DFT results

HfTa2S2Se4 (P3m1), +4.5% biaxial strain in the (0001) plane
functional: LDA
density of states N(E) averaged over approximately E_F ± 0.2 eV: 0.748 states/eV per atom

MnPtS2 (R-3m, No. 166)
functional: LDA
density of states N(E) averaged over approximately E_F ± 0.2 eV: 0.450 states/eV per atom
mean Fermi speed: 3.945 10⁵ m/s
spin polarization near the Fermi level: 38.61 %
highest spin moment of any atom: 1.750 μ_B
orbital moment of the most magnetic element: 0.020 μ_B

η-AuSn4 (Ccce), -1% biaxial strain in the (001) plane
functional: r²SCAN
density of states N(E) averaged over approximately E_F ± 0.2 eV: 0.399 states/eV per atom
energy relative to the unstrained structure: 1.856 meV atom⁻¹
mean biaxial stress (tension positive): -1.155 GPa

Pd2CuIn4 (C2/m, No. 12), under 1 GPa pressure
functional: vdW-DF2
density of states N(E) averaged over approximately E_F ± 0.2 eV: 0.356 states/eV per atom

MoIrCu2Al2 (Fmm2)
functional: r²SCAN
density of states N(E) averaged over approximately E_F ± 0.2 eV: 0.539 states/eV per atom

TaS2 (R-3m, No. 166)
functional: HSE06+D3(BJ)
density of states N(E) averaged over approximately E_F ± 0.2 eV: 0.384 states/eV per atom
mean Fermi speed: 6.774 10⁵ m/s

TiNiZn5 (P4/mmm), +1.6% biaxial strain in the (001) plane
functional: GGA-PBEsol
density of states N(E) averaged over approximately E_F ± 0.2 eV: 0.419 states/eV per atom
mean biaxial stress (tension positive): 1.267 GPa

Mn2Co3Sn (P-3m1, No. 164)
functional: PBEsol+SOC
density of states N(E) averaged over approximately E_F ± 0.2 eV: 0.407 states/eV per atom
highest spin moment of any atom: 3.017 μ_B
maximum absolute local orbital moment: 0.032 μ_B

VBSe (R-3m, No. 166), cell parameters taken from NbBSe
functional: r²SCAN+rVV10
density of states N(E) averaged over approximately E_F ± 0.2 eV: 0.314 states/eV per atom

ordered Sn0.6Si0.1Ge0.3 (Imm2, No. 44), under 1 GPa pressure
functional: LDA
density of states N(E) averaged over approximately E_F ± 0.2 eV: 0.109 states/eV per atom

ordered CoGa0.75Al0.25 (R-3m, No. 166), under 3 GPa pressure
functional: HSEsol
density of states N(E) averaged over approximately E_F ± 0.2 eV: 0.241 states/eV per atom

Hg2ZnTe3 (I4/mmm, No. 139)
functional: GGA-PBEsol
density of states N(E) averaged over approximately E_F ± 0.2 eV: 0.482 states/eV per atom
Voigt–Reuss–Hill shear modulus: 23.17 GPa
isotropic Young's modulus in the Voigt–Reuss–Hill (VRH) scheme: 61.58 GPa
elastic stiffness constant C11: 93.13 GPa
elastic stiffness constant C12: 54.96 GPa
elastic stiffness constant C13: 35.37 GPa